Calculations on Al-site Re in B3 aluminum phosphide with DFT (r2SCAN) yield a d_min(Re–P), q = +2 of 2.32 Å, a displacement of Re from the lattice site in charge state +2 of 0.04 Å, a d_min(Re–P), q = +1 of 2.33 Å, a displacement of Re from the lattice site in charge state +1 of 0.03 Å, a d_min(Re–P), q = 0 of 2.32 Å and a displacement of Re from the lattice site in charge state 0 of 0.01 Å.